DFT-r2SCAN gives wurtzite Al0.67Sc0.33N with Si on 6.25% of the cation sites and compensating vacancies on 2.08% of the cation sites (stress-free, one quasi-random Al28Sc16Si3N48 cell, single domain) (remark: not checked against measurements) a piezoelectric constant e33 of 2.28 C/m², a piezoelectric constant e31 of -0.61 C/m², a piezoelectric constant e15 of -0.30 C/m² and a piezoelectric constant e31,f of a clamped film of -1.95 C/m².